ordered HgSe0.5Te0.5 (Pmmn) by SOGGA11 => theoretical bandgap energy 0.00 eV
A15 V3Ge by HSE06 => theoretical bandgap energy 0.00 eV [observed: band gap = 0 eV (A15, a metal, no gap)]
Mg2In2IBr3Cl2 (Fmmm) by HSE06 => theoretical bandgap energy 3.20 eV
Sn3As2P (C2/m) by HISS => theoretical bandgap energy 0.83 eV
LiZn2InSe4 (I-42m) by HISS => theoretical bandgap energy 2.91 eV
La4PAsSb2 (P2/m) by optB88-vdW => theoretical bandgap energy 0.00 eV
CsKCdO2 (C2/m) by HSE06 => theoretical bandgap energy 2.55 eV
YCuSe2 (C2/m), in the ScCuSe2 lattice by HSE06 => theoretical bandgap energy 1.49 eV
Sn5ZnS3Se3 (R3) by PBEsol => theoretical bandgap energy 0.00 eV
HfWO4 (Cmmm) by HSE06 => theoretical bandgap energy 0.00 eV
BeZnSi2Sb3P (P1) by GW (G0W0 from r2SCAN) => theoretical bandgap energy 1.27 eV
ScTaN2O (Pmc21) by HLE17 => theoretical bandgap energy 1.50 eV
NbCuB (P-62m) by HISS => theoretical bandgap energy 0.00 eV
rhombohedral CdSnO3 by r²SCAN => theoretical bandgap energy 1.80 eV [observed: band gap = 3.07 eV (ilmenite)]
YAgS2 (P-421m) by HSE12s => theoretical bandgap energy 2.29 eV
Al2CO (P-4m2), +4.5% biaxial strain in the (001) plane by LDA => theoretical bandgap energy 1.60 eV